Crystal & Symmetry & Method & Result \\
\hline
tetragonal CaZnSi2N4 & No. 82 & r2SCAN & elastic modulus c11 327 GPa; elastic modulus c12 98.3 GPa; elastic modulus c13 146 GPa; elastic modulus c33 163 GPa; elastic modulus c44 134 GPa; elastic modulus c66 77.2 GPa \\
monoclinic LaTiNbO6 & No. 5 & r2SCAN & elastic modulus c44 72.3 GPa; elastic modulus c55 72.6 GPa; elastic modulus c66 36.4 GPa; elastic modulus c15 -32.5 GPa; elastic modulus c25 -20.9 GPa; elastic modulus c35 -46.5 GPa \\
rhombohedral Zn3InAlSe6 & No. 146 & r²SCAN+rVV10 and r²SCAN & elastic modulus c11 78.6 GPa; elastic modulus c12 34.5 GPa; elastic modulus c13 24.4 GPa; elastic modulus c33 104 GPa; elastic modulus c44 21.6 GPa; elastic modulus c14 0.0 GPa \\
monoclinic LuYO3 & No. 5 & r2SCAN & elastic modulus c44 78.6 GPa; elastic modulus c55 58.9 GPa; elastic modulus c66 78.5 GPa; elastic modulus c15 0.3 GPa; elastic modulus c25 0.0 GPa; elastic modulus c35 0.2 GPa \\
tetragonal KGa3 & No. 119 & r2SCAN & elastic modulus c11 90.5 GPa; elastic modulus c12 7.8 GPa; elastic modulus c13 17.2 GPa; elastic modulus c33 91.0 GPa; elastic modulus c44 26.0 GPa; elastic modulus c66 10.9 GPa \\
CdGaPS & R3m & r2SCAN & elastic modulus c11 121 GPa; elastic modulus c12 44.5 GPa; elastic modulus c13 43.5 GPa; elastic modulus c33 150 GPa; elastic modulus c44 28.6 GPa; elastic modulus c14 -10.6 GPa \\
monoclinic BaB2S4 & No. 9 & r2SCAN & elastic modulus c11 45.7 GPa; elastic modulus c12 24.3 GPa; elastic modulus c13 27.9 GPa; elastic modulus c22 48.7 GPa; elastic modulus c23 23.2 GPa; elastic modulus c33 86.7 GPa \\
half-Heusler ZrCoBi & - & r2SCAN & elastic modulus c11 260 GPa; elastic modulus c12 66.3 GPa; elastic modulus c44 56.3 GPa \\
monoclinic CaY4S7 & No. 8 & r2SCAN & elastic modulus c44 23.0 GPa; elastic modulus c55 28.9 GPa; elastic modulus c66 50.0 GPa; elastic modulus c15 -12.2 GPa; elastic modulus c25 -3.8 GPa; elastic modulus c35 -2.8 GPa \\
monoclinic BaAl4Se7 & No. 7 & r²SCAN+rVV10 and r²SCAN & elastic modulus c11 74.7 GPa; elastic modulus c12 23.7 GPa; elastic modulus c13 18.8 GPa; elastic modulus c22 67.1 GPa; elastic modulus c23 18.2 GPa; elastic modulus c33 57.3 GPa \\
orthorhombic Er2Cu2O5 & No. 33 & r²SCAN and HSE06 & elastic modulus c11 235 GPa; elastic modulus c12 80.8 GPa; elastic modulus c13 116 GPa; elastic modulus c22 211 GPa; elastic modulus c23 90.7 GPa; elastic modulus c33 234 GPa \\
tetragonal In2TeS2 & No. 109 & r²SCAN+rVV10 and r²SCAN & elastic modulus c11 40.9 GPa; elastic modulus c12 9.1 GPa; elastic modulus c13 11.3 GPa; elastic modulus c33 36.4 GPa; elastic modulus c44 14.3 GPa; elastic modulus c66 9.2 GPa \\
orthorhombic Sr2ScAlSe5 & No. 36 & r²SCAN+rVV10 and r²SCAN & elastic modulus c11 109 GPa; elastic modulus c12 26.0 GPa; elastic modulus c13 31.4 GPa; elastic modulus c22 66.5 GPa; elastic modulus c23 36.3 GPa; elastic modulus c33 67.6 GPa \\
tetragonal Al2CTe & No. 122 & r2SCAN & elastic modulus c11 160 GPa; elastic modulus c12 54.4 GPa; elastic modulus c13 75.8 GPa; elastic modulus c33 135 GPa; elastic modulus c44 86.8 GPa; elastic modulus c66 64.0 GPa \\
orthorhombic HoAgSe2 & No. 19 & r2SCAN & elastic modulus c11 82.0 GPa; elastic modulus c12 39.1 GPa; elastic modulus c13 45.2 GPa; elastic modulus c22 83.7 GPa; elastic modulus c23 48.7 GPa; elastic modulus c33 101 GPa \\
monoclinic Cu2HgSiTe3S & No. 8 & r²SCAN+rVV10 and r²SCAN & elastic modulus c11 90.2 GPa; elastic modulus c12 29.7 GPa; elastic modulus c13 51.0 GPa; elastic modulus c22 108 GPa; elastic modulus c23 50.5 GPa; elastic modulus c33 77.8 GPa \\
SmBS3 & Pna21 & r2SCAN & elastic modulus c44 42.9 GPa; elastic modulus c55 39.8 GPa; elastic modulus c66 33.4 GPa \\
wurtzite-derived Mg2SbN3 & No. 36 & r2SCAN & elastic modulus c11 221 GPa; elastic modulus c12 91.0 GPa; elastic modulus c13 82.4 GPa; elastic modulus c22 212 GPa; elastic modulus c23 77.3 GPa; elastic modulus c33 196 GPa \\
cubic MgZnCo4S8 & No. 216 & r2SCAN & elastic modulus c11 162 GPa; elastic modulus c12 86.3 GPa; elastic modulus c44 66.2 GPa \\
tetragonal SrCaCr2O8 & No. 119 & r2SCAN & elastic modulus c11 136 GPa; elastic modulus c12 19.2 GPa; elastic modulus c13 42.6 GPa; elastic modulus c33 185 GPa; elastic modulus c44 29.5 GPa; elastic modulus c66 3.8 GPa \\
tetragonal ordered AlSb0.5As0.5 & No. 115 & r²SCAN+rVV10 and r²SCAN & elastic modulus c11 123 GPa; elastic modulus c12 25.9 GPa; elastic modulus c13 48.7 GPa; elastic modulus c33 100 GPa; elastic modulus c44 47.8 GPa; elastic modulus c66 25.9 GPa \\
monoclinic P2Se2O9 & No. 9 & r2SCAN & elastic modulus c46 5.0 GPa \\
La2ZnTi3O10 & I-4m2 & r2SCAN & elastic modulus c11 338 GPa; elastic modulus c12 97.4 GPa; elastic modulus c13 115 GPa; elastic modulus c33 147 GPa; elastic modulus c44 65.8 GPa; elastic modulus c66 100 GPa \\
AgSO3F & P21 & r2SCAN & elastic modulus c11 65.5 GPa; elastic modulus c12 41.1 GPa; elastic modulus c13 22.4 GPa; elastic modulus c22 61.6 GPa; elastic modulus c23 23.2 GPa; elastic modulus c33 27.6 GPa \\
rhombohedral ScInS2 & No. 160 & r2SCAN & elastic modulus c11 90.5 GPa; elastic modulus c12 26.3 GPa; elastic modulus c13 19.6 GPa; elastic modulus c33 94.8 GPa; elastic modulus c44 16.6 GPa; elastic modulus c14 -1.5 GPa \\
monoclinic Cd3Se2S & No. 9 & r²SCAN+rVV10 and r²SCAN & elastic modulus c11 82.3 GPa; elastic modulus c12 47.1 GPa; elastic modulus c13 42.1 GPa; elastic modulus c22 82.2 GPa; elastic modulus c23 42.3 GPa; elastic modulus c33 87.0 GPa \\
rhombohedral ordered Mg0.5Cd0.5S & No. 160 & r2SCAN & elastic modulus c11 91.5 GPa; elastic modulus c12 47.1 GPa; elastic modulus c13 41.0 GPa; elastic modulus c33 97.9 GPa; elastic modulus c44 16.2 GPa; elastic modulus c14 -8.5 GPa \\
GeSi7 & P-43m & r2SCAN & elastic modulus c11 163 GPa; elastic modulus c12 59.6 GPa; elastic modulus c44 80.3 GPa \\
orthorhombic Ag2HgSI2 & No. 36 & r²SCAN+rVV10 and r²SCAN & elastic modulus c44 2.4 GPa; elastic modulus c55 6.5 GPa; elastic modulus c66 6.0 GPa \\
orthorhombic BaLaON & No. 29 & r2SCAN & elastic modulus c11 98.7 GPa; elastic modulus c12 79.5 GPa; elastic modulus c13 61.3 GPa; elastic modulus c22 95.7 GPa; elastic modulus c23 58.9 GPa; elastic modulus c33 58.2 GPa \\
monoclinic CaP2N4 & No. 9 & r2SCAN & elastic modulus c11 160 GPa; elastic modulus c12 65.5 GPa; elastic modulus c13 127 GPa; elastic modulus c22 170 GPa; elastic modulus c23 93.2 GPa; elastic modulus c33 266 GPa \\
pirquitasite (Ag2ZnSnS4) & No. 82 & r2SCAN & elastic modulus c16 -0.6 GPa \\